Computed values

HSE06+D3 run on CuC4N3 (space group Ima2) finished: calculated band gap Eg = 4.2 eV
DFT-HSE06 run on marcasite-type iron diselenide, +1% (010) biaxial strain finished: calculated band gap Eg = 1.6 eV [experiment: unstrained FeSe2 (Pnnm): band gap 0.9 eV]
DFT-HSE06 run on Bi2Ca4O (space group I4/mmm, No. 139), shear strain of +4.5% between the [100] and [001] directions finished: calculated band gap Eg = 1.4 eV
HISS+SOC run on Sn5SrTe6 (space group C2/m, No. 12) finished: calculated band gap Eg = 0.6 eV
DFT (LDA) run on BaFNaSe (space group P4/nmm, No. 129) finished: calculated band gap Eg = 2.6 eV
HSE03 run on CSi3 (space group R3m, No. 160) finished: calculated band gap Eg = 0.0 eV
DFT-HSE06 run on Ag2Cu3Ta (space group P4mm, No. 99), external pressure of 16 GPa finished: calculated band gap Eg = 0.0 eV
HISS run on Au2CdS4Sn (space group I-42m, No. 121) finished: calculated band gap Eg = 0.8 eV
HISS run on Ir3Zn (space group Pmmm, No. 47) finished: calculated band gap Eg = 0.0 eV
optPBE-vdW run on Au2ZnSnTe4 (space group I-4), on the lattice of Au2ZnGeTe4 finished: calculated band gap Eg = 0.0 eV
HSEsol run on RhTa (space group P4/mmm, No. 123) finished: calculated band gap Eg = 0.0 eV [experiment: RhTa (phase not stated): band gap 0 eV (a metal, no gap)]
DFT-HSE06 run on ordered Mg0.75Cd0.25F2 (space group Immm, No. 71) finished: calculated band gap Eg = 7.2 eV